Simulation summary

Q: What does PET-OMat-S+D3(BJ) (machine-learned potential) give for chalcopyrite ZnSnN2?
A: The volume per atom is 14 Å^3/atom.

Q: What does DFT-LDA give for CuAl2AsS2 in I-4m2?
A: The volume per atom is 19 Å^3/atom.